First-principles data

Task: estimate the r2SCAN+rVV10 result for P63/mcm Zr5Si3(10-10) on Pnma MoO3(100) (remark: this method failed a lab check: work of separation).
Answer: work of separation (WoS) 3.76 J m⁻²

Task: estimate the r2SCAN+rVV10 result for hexagonal WS2(0001) deposited on rhombohedral Sb2Te3(0001).
Answer: work of separation (WoS) 0.266 J m⁻², minimum atom–atom distance between film and substrate 3.54 Å and interfacial dipole 0.0584 eV

Task: estimate the r2SCAN+rVV10 result for tetragonal WSi2(101) deposited on tetragonal MgF2(110), fit 3 (remark: this method failed a lab check: work of separation).
Answer: work of separation (WoS) 0.422 J m⁻²

Task: estimate the r2SCAN result for the (110) facet of GaFeCo2 in No. 225.
Answer: surface energy γ 2.23 J m⁻²

Task: estimate the r2SCAN+rVV10 result for Fd-3m Lu2Ti2O7(100) on C2/c BiVO4(010).
Answer: work of separation (WoS) 1.13 J m⁻², minimum atom–atom distance between film and substrate 2.09 Å and interfacial dipole -0.235 eV

Q: What does r2SCAN+rVV10 with HSE06 band edges give for a Sb2Te2Se/SnS2 heterobilayer (remark: this method failed a lab check: barrier for holes)?
A: The band offset VBM(bottom layer) − VBM(top layer) is -2.03 eV.

Q: What does r2SCAN+rVV10 give for cubic Sr3SnO(100) deposited on monoclinic CuAl(10-1), fit 4?
A: The work of separation (WoS) is 1.78 J m⁻², the minimum atom–atom distance between film and substrate is 1.82 Å and the contact potential difference V_CPD is -1.41 eV.

Q: What does r2SCAN+rVV10 with HSE06 band edges give for monoclinic NdNbO4(22-1) covered by tetragonal Ga2Te5(100) (remark: 4f levels left out)?
A: The band offset VBM(film) − VBM(substrate) is 1.80 eV and the band offset CBM(film) − CBM(substrate) is -1.89 eV.